Task: estimate the HSE06+SOC result for the In₀.₆₈₇₅Ga₀.₃₁₂₅As–In₀.₈₇₅Ga₀.₁₂₅As₀.₅P₀.₅ heterointerface (substrate: In₀.₆₈₇₅Ga₀.₃₁₂₅As(001)).
Answer: electron barrier from the first layer into the second 0.192 eV, hole barrier from the first layer into the second 0.183 eV, calculated first layer's gap 0.457 eV and calculated second layer's gap 0.833 eV

Task: estimate the HSE06+SOC result for InAs/InAs0.625P0.375 on InP(001).
Answer: electron barrier from the first layer into the second 0.181 eV, hole barrier from the first layer into the second 0.197 eV, calculated first layer's gap 0.319 eV and calculated second layer's gap 0.697 eV

Task: estimate the a dielectric-dependent hybrid+SOC result for the La₀.₅Bi₀.₅AlO₃–LaAl₀.₇₅Lu₀.₂₅O₃ heterointerface (substrate: LaAl₀.₇₅Lu₀.₂₅O₃(001)) (remark: this method failed a lab check: barrier for electrons).
Answer: electron barrier from the first layer into the second 1.430 eV

Q: What does HSE06+SOC give for the MgS–Ge heterointerface (substrate: Ge(110)) (remark: this method failed a lab check: barrier for electrons)?
A: The electron barrier from the first layer into the second is -0.502 eV.

Q: What does HSE06+SOC give for the In₀.₃₁₂₅Al₀.₆₈₇₅As₀.₂₅P₀.₇₅–GaAs heterointerface (substrate: GaAs(001))?
A: The electron barrier from the first layer into the second is -0.082 eV, the hole barrier from the first layer into the second is -0.671 eV, the calculated first layer's gap is 2.057 eV and the calculated second layer's gap is 1.304 eV.

Q: What does HSE06+SOC give for the AlSb–In₀.₃₇₅Ga₀.₆₂₅As₀.₃₇₅Sb₀.₆₂₅ heterointerface (substrate: InAs(001))?
A: The electron barrier from the first layer into the second is -0.851 eV, the hole barrier from the first layer into the second is -0.259 eV, the calculated first layer's gap is 1.419 eV and the calculated second layer's gap is 0.310 eV.

Task: estimate the HSE06+SOC result for the InAs–Al₀.₃₇₅Ga₀.₆₂₅As₀.₁₂₅Sb₀.₈₇₅ heterointerface (substrate: GaSb(001)).
Answer: electron barrier from the first layer into the second 1.126 eV, hole barrier from the first layer into the second -0.397 eV, calculated first layer's gap 0.263 eV and calculated second layer's gap 0.992 eV

Task: estimate the HSE06+SOC result for GaAs0.125P0.875/Al0.3125Ga0.6875P on GaP(001).
Answer: electron barrier from the first layer into the second -0.171 eV, hole barrier from the first layer into the second 0.293 eV, calculated first layer's gap 2.095 eV and calculated second layer's gap 2.218 eV

Q: What does HSE06+SOC give for Si0.28125Ge0.625Sn0.09375/Ge on Ge(001)?
A: The electron barrier from the first layer into the second is -0.039 eV, the hole barrier from the first layer into the second is -0.088 eV, the calculated first layer's gap is 0.843 eV and the calculated second layer's gap is 0.716 eV.

Q: What does a dielectric-dependent hybrid+SOC give for the K₀.₅Na₀.₅NbO₃–LaAl₀.₇₅Sc₀.₂₅O₃ heterointerface (substrate: LSAT(001)) (remark: this method failed a lab check: barrier for electrons)?
A: The electron barrier from the first layer into the second is 2.733 eV.

Q: What does HSE06+SOC give for In0.4375Al0.375Ga0.1875As/GaAs0.75P0.25 on GaAs(110)?
A: The electron barrier from the first layer into the second is 0.040 eV, the hole barrier from the first layer into the second is 0.096 eV, the calculated first layer's gap is 1.332 eV and the calculated second layer's gap is 1.468 eV.

Q: What does a dielectric-dependent hybrid+SOC give for the β-Al₁.₅In₀.₅O₃–β-In₀.₂₅Ga₁.₇₅O₃ heterointerface (substrate: β-In₀.₂₅Ga₁.₇₅O₃(001))?
A: The electron barrier from the first layer into the second is -0.929 eV, the calculated first layer's gap is 5.995 eV and the calculated second layer's gap is 4.739 eV.

Task: estimate the HSE06+SOC result for In0.0625Al0.3125Ga0.625As0.25P0.75/In0.3125Ga0.6875As on GaAs(110).
Answer: electron barrier from the first layer into the second -0.448 eV, hole barrier from the first layer into the second -0.605 eV, calculated first layer's gap 1.954 eV and calculated second layer's gap 0.901 eV

Q: What does HSE06+SOC give for the InAs–In₀.₇₅Ga₀.₂₅As₀.₆₂₅Sb₀.₃₇₅ heterointerface (substrate: AlSb(001))?
A: The electron barrier from the first layer into the second is 0.165 eV, the hole barrier from the first layer into the second is -0.266 eV, the calculated first layer's gap is 0.175 eV and the calculated second layer's gap is 0.074 eV.

Q: What does HSE06+SOC give for the GaSb–GaAs₀.₃₇₅Sb₀.₆₂₅ heterointerface (substrate: GaSb(001))?
A: The electron barrier from the first layer into the second is -0.377 eV, the hole barrier from the first layer into the second is 0.041 eV, the calculated first layer's gap is 0.589 eV and the calculated second layer's gap is 0.254 eV.

Task: estimate the HSE06+SOC result for the AlAs₀.₃₁₂₅Sb₀.₆₈₇₅–In₀.₆₂₅Ga₀.₃₇₅As heterointerface (substrate: InP(001)).
Answer: electron barrier from the first layer into the second -0.966 eV, hole barrier from the first layer into the second 0.179 eV, calculated first layer's gap 1.324 eV and calculated second layer's gap 0.536 eV